First-principles data

r²SCAN predicts that a (010)-oriented surface of ScSeS [P1̄, #2] (9.6-Å-thick slab) has an E_vac − E_VBM of 5.88 eV.

HSE12s gives the (010) surface of Hf2ZrCoCu2Al3 [Amm2] (22.3 Å film) a computed energy band gap of 0.00 eV.

PBEsol+D3(BJ) predicts that the (110) surface of LiAlO2 [I41/amd] (9.6 Å film) has an EA of 1.90 eV.

PBEsol gives a (110)-oriented surface of PtNi₄ [I4/m, #87] (8.0-Å-thick slab) a magnetic moment per atom of 0.62 μ_B/atom.

PBEsol gives a (110)-oriented surface of La₂InGa [Fm3̄m, #225] (8.1-Å-thick slab) a DOS near EF (about ±0.2 eV) of 1.239 states/eV per atom.

r2SCAN+SOC gives a neutral W interstitial in NbWIrO9 [P3] (36-atom cell, from the pure elements) (remark: doubtful: it includes the strain energy of another functional's geometry) an energy of formation of -8.03 eV.

r²SCAN gives a slab model of the (001) surface of Ca₈Mg₂Rh (~13 Å thick, indexed on the ordered crystal's axes, outermost Ca replaced by Ba) a DOS near EF (about ±0.2 eV) of 0.996 states/eV per atom.

HSE06 gives a (112̄0)-oriented surface of Cu₄Al₃ [R3m, #160] (5.4-Å-thick slab) (remark: doubtful: it includes the strain energy of another functional's geometry) a surface energy of 1.20 J/m².

EAM (force field) predicts that Co4PtNi [P6/mmm] has a mean atomic volume of 11.5 A^3/atom.

HSE06 predicts that YMn₂B₂ [I4/mmm, #139] (remark: doubtful: it includes the strain energy of another functional's geometry) has a formation energy from the elements of 0.07 eV atom⁻¹.

mBEEF gives Zr₂TaWC₄ [P2/m, #10] a DOS near EF (about ±0.4 eV) of 0.291 states/eV per atom.

MACE-MPA-0 (machine-learned potential) predicts that La₂PdAs [Cmcm, #63] has a mean atomic volume of 28.2 A^3/atom.

PBEsol gives W_Hf in HfZrNbN₃ [P6̄m2, #187] (1 in every 8 substituted) a DOS near EF (about ±0.4 eV) of 0.286 states/eV per atom.

r2SCAN+SOC predicts that a (100)-oriented surface of CaAuZn₃ [I4mm, #107] (8.1-Å-thick slab) has a computed energy band gap of 0.00 eV.

HSEsol predicts that a (112̄0)-oriented surface of TiWN₂ [P3m1, #156] (4.6-Å-thick slab) has an E_vac − E_VBM of 3.64 eV.

PBEsol predicts that MgNiO2 [P-6m2] has a computed energy band gap of 0.00 eV.

HSE06 gives a (010)-oriented surface of HfMoSb₄ [Cm, #8] (9.0-Å-thick slab) (remark: doubtful: it includes the strain energy of another functional's geometry) a surface energy of 1.32 J/m².

PBEsol predicts that the (11-20) surface of Co4NiCu [P3m1] (6.1 Å film) has a surface energy of 2.76 J/m².

HSE12s gives a (100)-oriented surface of BaPt₂Zn₂ [I4/mmm, #139] (8.6-Å-thick slab) a computed energy band gap of 0.00 eV.

r2SCAN+SOC predicts that the (11-20) surface of HgBiAs [P3m1] (8.2 Å film) has an E_vac − E_VBM of 4.56 eV.

r2SCAN+D3(BJ) gives Br_S (site 2 of 2) in MgCd₂S₃ [Immm, #71] (1 in every 15 substituted) a ΔE_sub of 0.46 eV.

LDA gives Ni substituting for Al in NiAs-type AlAs [P63/mmc] (1 in 18) a DOS near EF (about ±0.4 eV) of 0.270 states/eV per atom.

HSE06 predicts that a slab model of the (112̄0) surface of Sc₄Pt₂CuZn (t_film ≈ 9 Å, surface ∥ parent {110}_cubic, outermost Cu → Ni) has a vacuum work function of 3.63 eV.

optPBE-vdW predicts that Y₃Al [Pm3̄m, #221] has a DOS near EF (about ±0.2 eV) of 1.238 states/eV per atom and an average Fermi velocity of 2.914 10⁵ m/s.

HSE06 predicts that AlGaSeSTe [Cc] has a median photon energy of the optical transitions of 6.395 eV and an energy of mixing ΔE_mix (reference states: Ga₂SeSTe and Al₂SeSTe, both in space group Cc) of 7.693 meV atom⁻¹.

MN12-SX gives Oᵢ× in Sc₂GeSb₂Te₇ [P3̄m1, #164] (supercell of 36 atoms) a computed maximum gap around the Fermi energy of 0.754 eV and a computed electronic gap between occupied and empty levels of 0.754 eV.

PBEsol predicts that Na₄Ag₂I₅Cl [C2/m, #12] has a formation energy from the elements of -1.08 eV atom⁻¹.

HISS gives a (001)-oriented surface of zinc tungstate [P2₁/c, #14] (7.7-Å-thick slab) an E_vac − E_VBM of 8.87 eV.

OFR2 gives Ca3WN3 [P63/m] a DOS near EF (about ±0.4 eV) of 0.480 states/eV per atom.

r2SCAN+SOC predicts that the (001) surface of LaPd2Au [Pmma] (20.5 Å film) (remark: doubtful: it includes the strain energy of another functional's geometry) has a surface energy of 1.07 J/m².

HSE06 gives V_Bi× (site 2 of 3) in La₄Zn₃Bi₈ [Fmm2, #42] (supercell of 30 atoms) a computed electronic gap between occupied and empty levels of 0.000 eV.

r2SCAN+rVV10 predicts that Mg substituting for Hf in 1T-HfS2 [P-3m1] (1 in 9) has a lattice constant a of 3.637 Å, a lattice constant c of 5.733 Å, a mean distance between the dopant and its 6 nearest neighbours of 2.582 Å and a volumetric strain based on volume per atom of -2.161 %.